{"formula": "BaMoO3(100)/VN(100) interface, coincidence cell 2", "xc": "r2SCAN+rVV10", "work of separation [J/m²]": 1.78, "shortest nearest-neighbour distance across the interface [Å]": 1.99, "work function of BaMoO3 minus that of VN [eV]": -0.403}
{"formula": "NaMgF3(010)/rhombohedral LaAlO3(01-12) interface, coincidence cell 3", "xc": "r2SCAN+rVV10", "shortest nearest-neighbour distance across the interface [Å]": 1.92}